Calculated properties

1. (101) surface of α-cristobalite SiO2 with 4.9 Q³ silanols per nm², reaction Zr-O-H* + Ti(OMe)4 → Zr-O-Ti(OMe)3* + MeOH (next cycle's ligand exchange; following O-H* + ZrCl4 → O-ZrCl3* + HCl and then O-ZrCl3* + H2O → O-ZrCl2(OH)* + HCl and then O-ZrCl2(OH)* + H2O → O-ZrCl(OH)2* + HCl and then O-ZrCl(OH)2* + H2O → O-Zr(OH)3* + HCl; the grafted Zr is bonded to one O and one OH of the surface), computational cell spanning 1.63 nm^2: transition-state theory on r2SCAN+rVV10 (remark: this method missed its lab check on barriers; the products lie above the transition state) log10 of the rate constant of crossing the barrier in s⁻¹ (from the adsorbed state, 100 °C) 3.0, log10 of the rate constant of crossing the barrier in s⁻¹ (from the adsorbed state, 200 °C) 5.2, log10 of the rate constant of crossing the barrier in s⁻¹ (from the adsorbed state, 300 °C) 6.6, log10 of the rate constant of crossing the barrier in s⁻¹ (from the adsorbed state, 400 °C) 7.6
2. Cu on Ga's site near the interface of amorphous Al2O3 on amorphous InGaZnO4, 1.9 Å into the amorphous InGaZnO4 from interface 1: HISS (remark: one site in one model; a metastable level in HSE06; includes a wider rearrangement of the stack; its depth differs with its charge) transition level above valence band of amorphous InGaZnO4 (+1/0) 2.01 eV
3. adsorbed NH2 on bare Au(111), molecularly adsorbed at 0.86 per nm²: rev-vdW-DF2 (remark: the same calculation in r2SCAN+rVV10 missed its lab check; the real surface's reconstruction is left out) adsorption energy (negative if bound) -1.85 eV
4. adsorbed Ru(acac)2(CO)2 → adsorbed Ru(CH3C(O)CHC(CH2)O)(acac)(CO)2 + adsorbed H on Ru(0001) pre-covered by CH3 at 5.0 nm⁻², 1.59 nm² cell, acac: acetylacetonate: harmonic transition-state theory on optB88-vdW//rev-vdW-DF2 (remark: the same calculation in rev-vdW-DF2 missed its lab check on clean surfaces' barriers; any barrier to entering the layer is left out; may be too fast, as any rise to the separated fragments isn't counted) log10 of the reaction probability per collision from the gas (300 °C, if the layer doesn't block it) 0.0
5. the aqueous cleavage of the Si-H bond of Si(OSiH3)(SiH3)2-H (a cluster model of silicon's native oxide) by F⁻ with NH4⁺, 3 further explicit waters, etchant at 1 mol/L, its parts already together, associative path: PBE0-D3(BJ)/SMD//B3LYP-D4 (remark: this method missed its lab check; no saddle was found, so a constrained structure stands in for it) Gibbs energy of the first transition state relative to the separated reactants (Si-F forms, 25 °C) 57.8 kJ/mol
6. 2-atom Au cluster on TiN(111) capped by 1 ML F occupying the N sites of the following layer, without surface reaction: r2SCAN+rVV10 (remark: this method missed its lab check; an idealized termination) energy of the heaped or upright form less the flat-lying form -0.10 eV
7. La-substituted polar orthorhombic ZrO2 with La on 6.25% of cation sites and 1.56% of the O sites vacant to compensate it, (001) film, +1% biaxial strain, Zr30La2O63 SQS cell, homogeneous polarization switching via the tetragonal phase: r2SCAN meta-GGA (remark: the same calculation in r2SCAN+rVV10 missed its lab check; the tetragonal structure is distorted; real films switch at far lower fields) intrinsic coercive field from the path's steepest slope (forward) 13.1 MV/cm, intrinsic coercive field from the path's steepest slope (backward) 6.9 MV/cm
8. the reaction RhCl(PF3)2* → RhCl(PF3)* + PF3* on Rh(211) precovered with 11.2 H per nm², 1.78 nm² cell: optB88-vdW//rev-vdW-DF2 (remark: the same calculation in rev-vdW-DF2 missed its lab check on clean surfaces' barriers; an earlier saddle may be higher; a reactant or product has no intact minimum) energy of the transition state relative to the gas-phase reactant -3.21 eV